DFT results

Task: estimate the DD-PBE0 on HSE06 geometries result for interstitial Fe in zinc-blende Si₀.₅Ge₀.₅ (an ordered alloy, charge 0, spin 1, about Td symmetry, nucleus: Si with 4 Ge at 2.40 Å, 6.05 Å from the atom with the most spin, mean of 12 alike).
Answer: net spin on the atom (in its Voronoi cell) -0.001 electrons

Q: What does ωB97M-V//ωB97X-D3(BJ) give for the gas-phase dissociation Ir(EtCp)(CO) → Ir(CO) + EtCp (remark: not checked against measurements; a ground state's spin is unsure)?
A: The bond dissociation energy at 0 K is 3.21 eV.

Q: What does PBEsol with spin-orbit coupling give for an SnS-type monolayer of GeS (at -2% biaxial strain, relaxed from a polar start) (remark: not checked against measurements)?
A: The valence band maximum relative to the vacuum above (at 0.80 of the way from Γ to X) is -4.264 eV and the conduction band minimum relative to the vacuum above (at 0.82 of the way from Γ to Y) is -3.399 eV.

Task: estimate the r2SCAN meta-GGA result for interstitial H in a stack of monoclinic HfO₂(010) between TiN(001) electrodes with 7.5 extra O per nm² (2.1 Å from the outermost electrode layer at interface 1, areal density 9.4×10¹³ cm⁻²) (remark: one site in one model; not checked against measurements).
Answer: formation energy at the electrode's Fermi level (against H2 molecules) -0.40 eV